Computed values

Calculations on reacted PhSH (split into C6H5S (on Mo) and H (on Mo)) on bare (110)-oriented molybdenum surface (coverage 0.89 × 10¹⁴ cm⁻²) with r2SCAN on r2SCAN+rVV10 geometries (remark: other products may be lower) yield a work function of the adsorbate-covered surface of 3.98 eV. Calculations on the pre-reaction complex of the gas-phase protolysis AlF3 + (CH3)2NNH2 → Al(CH3N(CH3)NH)F2 + HF (singlet state) with ωB97X-D3(BJ) yield an entropy relative to the separated reactants at 298 K and 1 bar of -171.0 J/(mol K) and a sum of Hirshfeld charges on the atoms of the first reactant of -0.40 e. Calculations on wurtzite AlN doped with 16.7% Sc on the cation sites (uniform switching path through layered-hexagonal, (0001) film, ε_biax = 0%, one quasirandom Al40Sc8N48 cell) with LDA yield a Psp (half the switching charge along c) of 123.8 μC cm⁻². Calculations on Bi-substituted rutile TiO2 (16-f.u. supercell, 2 Bi_Ti, 1 oxygen vacancy) (stress-free Cm structure, most stable atomic arrangement found) with r2SCAN+rVV10 (remark: not checked against measurements; the rutile cell can't hold a distortion that may lower it) yield an effective number of nearest neighbors around Ti of 5.7, a largest Ti displacement magnitude u_max from ideal positions of 0.36 Å and a largest O displacement magnitude u_max from ideal positions of 0.30 Å. With B2GP-PLYP-D3(BJ)//ωB97X-D3(BJ), we obtain for gas-phase MoF2⁺ production via e⁻ + MoF2(NH2) → MoF2⁺ + NH2 + 2e⁻ (remark: not checked against measurements) a thermodynamic threshold energy at 0 K of 12.53 eV. Calculations on the nearest metal to an H on metal at an O vacancy holding two H (charge 0) in am-InGaZnO4 with r2SCAN ΔSCF (remark: not checked against measurements; a learned potential made the glass; some sites include a lasting rearrangement of the glass) yield an In 3d binding energy minus its mean over In atoms in the defect-free film, highest of 8 sites where the atom in question is In of 0.24 eV and a 1-standard-deviation spread of the In 3d XPS chemical shift over the 8 sites at which that atom is indium of 0.16 eV. With RPBE//rev-vdW-DF2, we obtain for the reaction Ru(C6H6)(chd)* → Ru(cyclo[CCHCHCHCHCH])(chd)* + H* on Ru(0001) precovered with 2.5 CN per nm² (1.59 nm² cell, chd: 1,3-cyclohexadiene) (remark: this method puts whole depositions too far uphill) a ΔrE for separately adsorbed species of -1.87 eV. Calculations on the gas-phase reaction TaMe5 + H2O → TaMe4(OH) + CH4 with ωB97M(2)//PBE0-D3(BJ) (remark: not checked against measurements; the barrier from the reactants' complex may be much higher) yield a ΔH‡ (298 K), one step, relative to separated reactants of 6.2 kJ mol⁻¹. With r2SCAN + harmonic transition-state theory, we obtain for an O_3≡Si• defect near the interface of SiO2 on the polar faces of 4H-SiC (4.6 Å into the amorphous SiO2 from interface 1, the Si face, (0001), of 4H-SiC against SiO2, total charge 0, reaction: Si• + H2O → Si-OH + H) (remark: one path at one site in one model; a higher saddle may be missing; more than one step, with one saddle converged; only H's modes are counted, with one too many at the saddle; no tunnelling; not checked against measurements) a forward H/D kinetic isotope effect at 125 °C of 1.1, a forward H/D kinetic isotope effect at 400 °C of 1.0, a reverse-rate isotope ratio, H over D, at T = 125 °C of 0.2 and a reverse-rate isotope ratio, H over D, at T = 400 °C of 0.4. Calculations on the reaction cyclo[C(CH2CH3)CH2CH2CH2CH2]* → cyclo[C(CH2CH3)CH2CH2CH2CH]* + H* on δ-Ni2Si(100) with non-spin-polarized r2SCAN+rVV10//rev-vdW-DF2 in VASP (remark: the same calculation in rev-vdW-DF2 missed its lab check; these minima needn't be the lowest) yield a forward energy barrier measured from the nearest reactant-side minimum along the reaction path of 0.019 eV and a reverse reaction barrier, Eb,rev, from the minimum reached by downhill relaxation from the TS to the product side of 0.167 eV. Calculations on Gd-doped tetragonal (P42/nmc) HfO2 with Gd on 12.5% of cation sites and compensating vacancies on 3.12% of O sites (in-plane lattice fixed to the polar phase's (001) plane at +2% biaxial strain, most stable orientation of this phase, one Hf28Gd4O62 special quasirandom structure) with PBEsol (remark: the same calculation in r2SCAN+rVV10 missed its lab check; the tetragonal cell is distorted, and is tetragonal only on average) yield an orientationally averaged static dielectric constant, clamped cell of 23.9, a zero-frequency out-of-plane permittivity, strain-clamped, with in-plane fourfold axis of 25.6, a smallest principal component of the clamped static dielectric tensor of 19.2, a middle eigenvalue of the static dielectric tensor at fixed strain of 24.7 and a largest principal static εr at constant strain of 27.8. With PBEsol on HSE06 geometries, we obtain for a missing Hf atom (V_Hf) in ordered Hf0.5Zr0.5O2 in Pc (polar orthorhombic phase, Hf and Zr in alternate (001) planes, charge -1, spin 1/2, about C1 symmetry, nucleus: Zr with 7 O at 2.05 to 2.33 Å, 4.18 Å from the atom with the most spin) (remark: the state is in doubt) a ⁹¹Zr quadrupole coupling constant CQ of -25.2 MHz and a local spin population from Voronoi analysis of 0.000 electrons. Calculations on the second transition state in the aqueous cleavage of the Si-Si bond of Si(SiH3)F2-SiH3 (a cluster model of silicon) by NH3 (3 further explicit waters, etchant at 1 mol/L, associative path; at this point: Si-Si breaks) with B3LYP-D4/C-PCM yield a Si–Si distance to the leaving group of 3.215 Å and an imaginary frequency magnitude of 115 cm-1. With transition-state theory on r2SCAN+rVV10, we obtain for tricarbonyl(1,3-cyclohexadiene)ruthenium adsorbed on a full inhibitor layer of butylphosphonic acid (bound by BuPO3H2 + OH* → PC4H10O3* + H2O; 3.4 per nm²) on amorphous SiO2 with 4.1 OH per nm² (1.45 nm² cell) (remark: not checked against measurements; one patch of a glass that a learned potential made; the slab has a lower form; with estimated vibrations) an Arrhenius activation energy of molecular desorption at 250 °C of 0.54 eV, a log10(ν_des / s⁻¹) for desorption of the intact molecule at 250 °C of 18.1, a log10(k_des/s⁻¹) for molecular desorption at 150 °C of 11.6 and a log10(k_des/s⁻¹) for molecular desorption at 250 °C of 12.8. Calculations on the etch step (*Si)3SiH + MeOH(g) → (*Si)3Si(OCH3) + H2(g) (MeOH replacing H) on Si(111) with a full layer of H, one on each top Si atom (1.15 nm^2 surface supercell) with r2SCAN+rVV10 yield a length of the Si–O bond formed in the reaction, in the product geometry of 1.65 Å. With ωB97X-D3(BJ), we obtain for gaseous Ge(SiCl3)Cl3 (name: trichloro(trichlorosilyl)germane) a ZPE correction of 0.303 eV, a lowest harmonic vibrational frequency of 19 cm-1 and a highest normal-mode frequency (harmonic) of 633 cm-1.